At the HSE level, a Mg substitutional on C in 3C-SiC (space group F-43m) (uncharged defect, magnesium relaxed away from the ideal site, effectively an interstitial with an adjacent vacancy) (remark: from a small supercell, whose images affect the defect strongly) shows a Mg–C distance for the 3 nearest C atoms among the neighbors of Mg and of its initial site of 2.10 angstrom, a Mg–C bond-stretching force constant k (3 closest C among the neighbours of Mg and of its original site) of 5.6 eV/Å², a Mg–Si distance for the 3 nearest Si atoms among the neighbors of Mg and of its initial site of 2.26 angstrom, a Mg–Si bond-stretching force constant k (3 closest Si among the neighbours of Mg and of its original site) of 12.1 eV/Å², a d(Mg–Si) for the 4th closest Si atom among the neighbours of Mg and of its initial site of 2.77 angstrom and a k_stretch(Mg–Si) for the 4th closest Si to Mg among those adjacent to it or to its initial site of 2.0 eV/Å².